Simulation summary

Formula & Case & Theory & Remark & Result \\
\hline
dissociative attachment process e + MoCl$_{2}$ → Cl⁻ + MoCl in the gas phase & - & r2SCAN-D4//ωB97X-D3(BJ) & not checked against measurements & thermochemical threshold energy at 0 K 0.39 eV \\
dissociative attachment of a free electron to MoF$_{2}$ (gas phase, products MoF⁻ and F) & - & CCSD(T)//ωB97X-D3(BJ) & not checked against measurements; a ground state's spin is unsure & thermochemical threshold energy at 0 K 4.31 eV \\
gaseous SiH2(NEtMe) & name: (ethylmethylamido)dihydridosilicon & PBE0-D3(BJ)//ωB97X-D3(BJ) & not checked against measurements & vertical ionization energy 7.01 eV; adiabatic ionization energy 6.29 eV; vertical electron affinity 0.26 eV; adiabatic electron affinity 1.01 eV; anion vertical detachment energy 1.80 eV \\
an isolated pair of neutral Zn and I atoms & lowest electronic state found, head-on collision, by centre-of-mass energy & scalar-relativistic Hartree-Fock & not checked against measurements & distance of closest approach (at 1 eV) 2.013 Å; distance of closest approach (at 3 eV) 1.883 Å; distance of closest approach (at 10 eV) 1.660 Å; distance of closest approach (at 30 eV) 1.405 Å; distance of closest approach (at 100 eV) 1.120 Å; distance of closest approach (at 300 eV) 0.887 Å \\
AlN & N-on-Al antisite, charge +1, spin 1/2, about Cs symmetry, nucleus: Al with 4 N at 1.86 to 2.11 Å, 3.12 Å from the atom with the most spin & DD-PBE0 on HSE06 geometries & - & net spin on the atom (in its Voronoi cell) 0.017 electrons \\
hydroxylated m-HfO$_{2}$($\bar{1}$11) with 2.3 terminal and 2.3 bridging OH groups per nm² & band of the antisymmetric Hf-O stretch of O bonded to three Hf (mixed with the antisymmetric Hf-O stretch of O bonded to two Hf; skeletal bend at Hf bonded to seven O; one mode per cell) at the reacting site before the step (O)2HfCl2* + H2O → (O)2HfCl(OH)* + HCl (earlier: HfCl4 binds at O-H and loses Cl as HCl, then the grafted group loses Cl as HCl to another O-H), computational cell 1.3 nm² in area & GGA-PBEsol & not checked against measurements; less sure, as it couples to atoms that were held; rough, from few k-points & infrared intensity (per cell, summed over both in-plane directions) 570 km/mol \\
an adlayer of C6H6 on Si-terminated tetragonal MoSi2(112) & 1.24 nm² cell & rev-vdW-DF2 & - & work function (0.8 per nm²) 4.29 eV; mean Bader charge per adsorbate (0.8 per nm²) -1.00 e; work function (1.6 per nm²) 4.24 eV; mean Bader charge per adsorbate (1.6 per nm²) -1.01 e \\
gas-phase dissociation WO2(OH)(OtBu) → WO2(OtBu) + OH & - & B2GP-PLYP-D3(BJ)//ωB97X-D3(BJ) & not checked against measurements & bond dissociation energy at 0 K 5.16 eV \\
gas-phase reaction Hf(CH3O)3Cp + SiH(OSiH3)3 → Hf(Si(OSiH3)3)(CH3O)2Cp + CH3OH & second reactant: a molecular model of a hydride; surface modeled: silica & ωB97M-V//ωB97X-D3(BJ) & not checked against measurements & activation enthalpy at 298 K (from separated reactants, singlet path) 146.7 kJ/mol \\
alpha-quartz SiO$_{2}$ & C substitutional on Si paired with a C substitutional on O, charge +1, C1 symmetry, local vibrational mode: the highest of 3 & r²SCAN & - & share of the mode's kinetic energy (on the defect's C with the shorter distance to its nearest O) 0.64; share of the mode's kinetic energy (on an O 1.28 Å from the defect's C, the higher in share of 2 such) 0.18; share of the mode's kinetic energy (on an O 1.28 Å from the defect's C, the lower in share of 2 such) 0.13; angle of the motion from the c axis (for the defect's C with the shorter distance to its nearest O) 77 degrees \\
native copper oxide modeled as Cu$_{2}$O(100) with 5.6 bridging OH nm⁻² & Mo(CO)6 adsorbed, 1.43 nm² of surface per supercell & transition-state theory on r2SCAN+rVV10 & not checked against measurements & Arrhenius activation energy of molecular desorption (250 °C) 0.44 eV; log10 of the prefactor of molecular desorption in s⁻¹ (250 °C) 16.7; log10 of the rate constant of molecular desorption in s⁻¹ (150 °C) 11.4; log10 of the rate constant of molecular desorption in s⁻¹ (250 °C) 12.5 \\
detachment of CH$_{2}$CHCCH$_{2}$ from surface-bound Ir(CH$_{2}$CHCCH$_{2}$), with both CH$_{2}$CHCCH$_{2}$ and Ir staying adsorbed, on Ir(111) & - & rev-vdW-DF2 & this method missed its lab check & activation barrier from the adsorbed reactant 0.49 eV \\
pristine Ru(0001) & surface Ru atom (bonded to 9 Ru, and to Cl and Si of the adsorbate; level with the adsorbate-free surface's top heavy atom) beside reacted SiHCl3 (split into Cl2Si (on Ru), H (on Ru) and Cl (on Ru)), surface concentration Γ = 0.99 nm⁻² & PBEsol ΔSCF on r2SCAN+rVV10 geometries & its lab check passed, but had no case like this; other products may be lower & core-level Ru 3d5/2 binding energy (from the Fermi level, calibrated to one measured line) 279.80 eV; core-level Ru 3d5/2 binding-energy shift (relative to the substrate's own line) -0.19 eV \\
gas-phase dissociation TeHMe⁻ (in loosely held pieces) → TeH + CH3⁻ & - & ωB97M-V//ωB97X-D3(BJ) & not checked against measurements; the ion is at best metastable & dissociation energy at 0 K 2.01 eV \\
the gas-phase dissociative electron attachment e⁻ + Ta(O)H(OiPr)2 → TaH(OiPr)2 + O⁻ & - & ωB97M-V//ωB97X-D3(BJ) & not checked against measurements; a ground state's spin is unsure & thermochemical threshold energy at 0 K 6.89 eV \\
amorphous InGaZnO_x (In/Ga/Zn molar ratio 1/3/2) & Ga atom (bonded to 5 O at 1.89 to 2.06 Å), pristine, quenched model 1 & r2SCAN with semicore states & such values missed their lab check; a learned potential made the glass & quadrupole coupling C_Q of ⁷¹Ga 16.8 MHz \\